Calculated properties

Crystal & Space group & System & Method & Remark & Result \\
\hline
intermetallic MgPd$_4$Sn$_2$ & R$\bar{3}$m, No. 166 & - & r2SCAN+rVV10 & - & DOS near E$_F$ (about ±0.4 eV) 0.443 states/eV per atom \\
Zr3Co2Au & P4/mmm & - & r²SCAN & - & spin polarization ratio near the Fermi energy 32.74 %; maximum local spin moment 1.522 Bohr magnetons \\
Pb3SnSe3Te & P4mm & - & r²SCAN & - & ΔH$_f$ -0.57 eV atom⁻¹ \\
intermetallic LaAg$_2$Al$_2$ & P4/nmm, No. 129 & (100) face, film 13.2 angstroms in thickness & GAM & - & WF 3.63 eV \\
HfTiSi2O8 & Immm & - & HSE & - & calculated direct band gap 3.098 eV \\
LaRuNAs & P4/nmm, No. 129 & neutral lanthanum vacancy defect ($\mathrm{Vac_{La}}$), 32-atom host supercell, chemical potentials taken from the elemental phases & GGA-PBEsol & - & formation energy 4.53 eV \\
hafnium zirconium carbide (Hf$_4$ZrC$_5$) & I4/m, No. 87 & - & HSEsol & - & DOS near E$_F$ (about ±0.2 eV) 0.097 states/eV per atom \\
TaB2 & P-3m1 & Al substituting for Ta, 1 in 18 & GGA-PBEsol & - & energy of substitution 2.15 eV \\
intermetallic Sc$_4$RuAg$_3$ & P4/mmm, No. 123 & (110) face, film 11.5 angstroms in thickness & r2SCAN+rVV10 & - & surface formation energy 1.60 J m-2 \\
intermetallic Zr$_6$RuIn & R$\bar{3}$, No. 148 & (10$\bar{1}$0) face, film 4.7 angstroms in thickness & GGA-PBEsol & - & WF 3.62 eV \\
rock-salt chromium mononitride & - & indium replacing chromium ($\mathrm{In_{Cr}}$), site fraction 1/16 & r²SCAN & not the ground state & DOS near E$_F$ (about ±0.4 eV) 0.454 states/eV per atom; spin polarization ratio near the Fermi energy 70.44 %; maximum local spin moment 2.774 Bohr magnetons \\
intermetallic CoPtAl$_2$ & P4/mmm, No. 123 & - & BLYP & - & calculated energy gap 0.00 eV \\